Calculated properties

tetragonal BaMg$_{2}$RhZn (#123)
functional: r2SCAN meta-GGA
volume: 25.4 Å³/atom

monoclinic MgInGa$_{3}$ (#14)
functional: r2SCAN meta-GGA
ΔH$_{f}$: -0.02 eV atom⁻¹

SrAu4As2 (P42/mnm)
functional: r2SCAN meta-GGA
EFG V$_{zz}$ (Sr): -4.77 ×10²¹ V/m²
asymmetry parameter of the electric field gradient at Sr: 0.18
magnitude of e²qQ/h at the Sr site: 35.2 MHz
highest pure quadrupole resonance frequency of strontium: 5.85 MHz
EFG V$_{zz}$ (As): -19.9 ×10²¹ V/m²
asymmetry parameter of the electric field gradient at As: 0.04

monoclinic Ba$_{2}$Mg$_{9}$Al$_{3}$ (#15)
functional: r2SCAN meta-GGA
Ba 5p electron count per atom (filled states): 6.0
E$_{F}$-referenced center of mass of the occupied Ba 5p partial DOS: -13.80 eV
Al 3p electron count per atom (filled states): 3.8
E$_{F}$-referenced center of mass of the occupied Al 3p partial DOS: -1.89 eV

monoclinic CsAgTe$_{2}$ (#12)
functional: r2SCAN+rVV10
electron effective mass m* along a direction tilted 19° from the reciprocal axis a*: 0.18 m_0
electron effective mass along b: 1.1 m_0
electron m* at 19° relative to the c axis: 1.7 m_0

rhombohedral YInTe$_{2}$ (#166)
functional: r2SCAN+rVV10
colour parameter L*: 69
CIELAB a*: 1
b* (CIELAB color): -9
CIELAB chroma C*: 9

cubic CaAg$_{2}$In (#225)
functional: r2SCAN meta-GGA
remark: metallic, and in good metals electrons carry most of the heat
K/G: 3.17
longitudinal elastic wave velocity (v$_{l}$): 3.50 km/s
shear sound velocity: 1.65 km/s
mean acoustic wave velocity: 1.85 km/s
Debye temperature θ$_{D}$: 199 K
minimal lattice thermal conductivity (k$_{min}$): 0.49 W/(m·K)

orthorhombic ScHfGe$_{2}$ (#38)
functional: r2SCAN meta-GGA
interband imaginary permittivity ε″ at 0.5 eV: 29
interband imaginary permittivity ε″ at 0.75 eV: 25
interband imaginary permittivity ε″ at 1 eV: 22
interband imaginary permittivity ε″ at 1.25 eV: 24
interband imaginary permittivity ε″ at 1.5 eV: 23
interband imaginary permittivity ε″ at 2 eV: 19

tetragonal MoF$_{4}$ (#136)
functional: r2SCAN+U+rVV10
m*$_{DOS}$ (electrons): 35 m_0
effective conduction band density of states (300 K): 5.2e+21 cm^-3
energy difference from the first conduction band to the next with the same spin: 0.00 eV
hole DOS mass m$_{dh}$: 28 m_0
effective density of states in the valence band at room temperature: 3.8e+21 cm^-3
separation of the two highest valence bands in the VBM spin channel: 0.00 eV

cubic Fr$_{2}$KGdBr$_{6}$ (#225)
functional: r2SCAN+rVV10
magnetization: 0.20 T

orthorhombic Sc$_{2}$RhB$_{6}$ (#55)
functional: r2SCAN meta-GGA
real part of the relative permittivity at 633 nm: 9.1
ε″(633 nm): 17

Ca2Pt3Cu (P63/mmc)
functional: r2SCAN meta-GGA
density of states at the Fermi level: 0.44 per eV per atom

orthorhombic MgCoGa (#74)
functional: r2SCAN meta-GGA
logarithmic volume derivative of the magnetic moment: 1.40
bulk modulus −V(∂P/∂V): 101 GPa

monoclinic C$_{13}$H$_{20}$O$_{7}$ (#4)
functional: r2SCAN + spin-orbit coupling
spin-orbit-induced spin splitting in the valence band: 0.00 meV
conduction-band spin splitting: 0.00 meV

tetragonal Sc$_{4}$Pd$_{5}$Pt$_{4}$ (#87)
functional: r2SCAN meta-GGA
density of states at the Fermi level: 0.41 per eV per atom

orthorhombic SrCoPdAl$_{5}$ (#44)
functional: r2SCAN meta-GGA
ρλ along the worst axis: 20.3 ×10⁻¹⁶ Ω m²

orthorhombic LaBe$_{3}$As$_{3}$ (#62)
functional: r2SCAN meta-GGA
mean Bader atomic volume of lanthanum: 21.5 Å³
mean Bader atomic volume of beryllium: 2.7 Å³
mean Bader atomic volume of arsenic: 32.1 Å³

Y2HfNbN4 (P2/m)
functional: r2SCAN meta-GGA
unscreened Drude ħω_p: 5.13 eV
minimum unscreened plasma energy over polarizations: 4.65 eV
first (lowest) plasmon energy: 2.57 eV
spectral width of the transmission window above the plasmon: 0.00 eV
plasmonic quality factor −ε$_{1}$/ε$_{2}$ at 633 nm: 1.2
solar energy absorption of an opaque layer: 36 %

BaSn(SO4)2 (P-3)
functional: r2SCAN meta-GGA
volume: 15.8 Å³/atom

rhombohedral LaMo$_{3}$(BO$_{3}$)$_{4}$ (#155)
functional: HSE06 hybrid DFT
computed VBM–CBM gap: 3.97 eV

Ag5AuZn4 (C2/m)
functional: r2SCAN meta-GGA
colour parameter L*: 90
CIELAB a*: 0.00
b* (CIELAB color): 1
CIELAB chroma C*: 1

tetragonal LaIr$_{2}$SnAs (#129)
functional: r2SCAN meta-GGA
colour parameter L*: 71
CIELAB a*: 3
b* (CIELAB color): -1
CIELAB chroma C*: 3

monoclinic Li$_{2}$RuO$_{3}$ (#15)
functional: r2SCAN meta-GGA
NN Ru–O separation: 1.96 Å
NN Li–O separation: 1.99 Å

orthorhombic KLi$_{2}$BO$_{3}$ (#62)
functional: r2SCAN meta-GGA
effective electron mass in the a direction: 0.52 m_0
electron effective mass along b: 0.60 m_0
m$_{e}$*[001]: 0.65 m_0